Crystal; Symmetry; Case; Method; Remark; Result
Ta2Co2Al; P4/mbm; (100) surface, 6.8 Å film; AM05; -; electronic density of states near the Fermi level (within about 0.2 eV) 0.838 states/eV per atom
Mg5In4Al; P4/mmm; (110) surface, 9.0 Å film; HSE06; -; electronic density of states near the Fermi level (within about 0.2 eV) 0.362 states/eV per atom
LuNi; Pnma, #62; (010)-oriented surface, 8.0 Å thick layer; PBEsol; -; electronic density of states near the Fermi level (within about 0.2 eV) 0.721 states/eV per atom
TiCrAlC; P-6m2, #187; (11-20)-oriented surface, 5.8 Å thick layer; LDA; -; electronic density of states near the Fermi level (within about 0.2 eV) 0.636 states/eV per atom
Zr2AuC; Cmcm, #63; (100)-oriented surface, 6.5 Å thick layer; HSE06; -; electronic density of states near the Fermi level (within about 0.2 eV) 0.499 states/eV per atom
MnAl; Pm-3m, #221; (110)-oriented surface, 18.5 Å thick layer; optB86b-vdW; -; "electronic density of states near the Fermi level (within about 0.2 eV) 1.038 states/eV per atom; spin polarization near the Fermi level -45.76 %; highest spin magnetic moment among all atomic sites 3.359 Bohr magnetons"
HfVS2Se2; Pm, #6; 2D sheet, 2 monolayers; rVV10; -; "electronic density of states near the Fermi level (within about 0.2 eV) 0.438 states/eV per atom; spin polarization near the Fermi level 82.11 %; highest spin magnetic moment among all atomic sites 1.169 Bohr magnetons"
Nb5Se4; I4/m; (110) surface, 7.0 Å film; PBEsol; doubtful: the average over energy may be far from the value at the Fermi level itself, and can even change the other way; electronic density of states near the Fermi level (within about 0.2 eV) 0.718 states/eV per atom
Ca2YAu3; Cmmm, #65; (010)-oriented surface, 15.2 Å thick layer; LDA; -; electronic density of states near the Fermi level (within about 0.2 eV) 0.604 states/eV per atom
Sr2MgPt2Sn3; Cm, #8; (010)-oriented surface, 6.6 Å thick layer; r2SCAN; -; electronic density of states near the Fermi level (within about 0.2 eV) 0.407 states/eV per atom
ZrCoSi3; Cmmm, #65; (100)-oriented surface, 5.7 Å thick layer; PBEsol; -; electronic density of states near the Fermi level (within about 0.2 eV) 0.791 states/eV per atom
MgLaPd2Ge2; P-3m1; (10-10) surface, 15.0 Å film; r2SCAN+SOC; -; electronic density of states near the Fermi level (within about 0.2 eV) 0.523 states/eV per atom
VPd7; I4/mmm, #139; (100)-oriented surface, 5.8 Å thick layer; r2SCAN+rVV10; -; "electronic density of states near the Fermi level (within about 0.2 eV) 1.008 states/eV per atom; spin polarization near the Fermi level 31.87 %; highest spin magnetic moment among all atomic sites 1.941 Bohr magnetons"
CuSn4; P4/nbm, #125; (101)-oriented surface, 4.3 Å thick layer; r2SCAN+SOC; -; electronic density of states near the Fermi level (within about 0.2 eV) 0.444 states/eV per atom
TbGa2; P6/mmm, #191; -; PBEsol; -; "electronic density of states near the Fermi level (within about 0.2 eV) 2.727 states/eV per atom; average electron speed at the Fermi level 1.021 10⁵ m/s; spin polarization near the Fermi level -84.29 %; highest spin magnetic moment among all atomic sites 5.937 Bohr magnetons"
zeta′-Au5Sn; -; -; HSE06; -; electronic density of states near the Fermi level (within about 0.2 eV) 0.221 states/eV per atom
V4CuTe8; F-43m, #216; (001)-oriented surface, 5.4 Å thick layer; r2SCAN; -; "electronic density of states near the Fermi level (within about 0.2 eV) 0.526 states/eV per atom; spin polarization near the Fermi level 23.55 %; highest spin magnetic moment among all atomic sites 1.866 Bohr magnetons"
NbVMo2B4; Amm2; -; r2SCAN+SOC; -; electronic density of states near the Fermi level (within about 0.2 eV) 0.422 states/eV per atom
Y2PtAg; P4/mmm, #123; (110)-oriented surface, 5.0 Å thick layer; r2SCAN+SOC; doubtful; electronic density of states near the Fermi level (within about 0.2 eV) 0.842 states/eV per atom
V2CrS6; C2/m, #12; 2D sheet, 1L; GAM; -; "electronic density of states near the Fermi level (within about 0.2 eV) 0.502 states/eV per atom; spin polarization near the Fermi level 88.27 %; highest spin magnetic moment among all atomic sites 2.822 Bohr magnetons"
TiVSi4; C2/m, #12; (001)-oriented surface, 7.1 Å thick layer; r2SCAN+rVV10; -; electronic density of states near the Fermi level (within about 0.2 eV) 0.358 states/eV per atom
PtPd4Bi; C2/m, #12; (100)-oriented surface, 9.3 Å thick layer; r2SCAN; -; electronic density of states near the Fermi level (within about 0.2 eV) 0.670 states/eV per atom
Mg6Pd5Sn; Immm; (001) surface, 13.3 Å film; HSE06; doubtful; electronic density of states near the Fermi level (within about 0.2 eV) 0.300 states/eV per atom
WMoCr; P4/nmm, #129; -; mBEEF; -; electronic density of states near the Fermi level (within about 0.2 eV) 0.553 states/eV per atom